According to DFT-PBE, orthorhombic Ge2HfSi2Zr (space group F222) (remark: doubtful: it includes the strain energy of another functional's geometry) has an E_mix (ref. ZrGeSi and HfGeSi, both F222) of -0.276 meV atom⁻¹.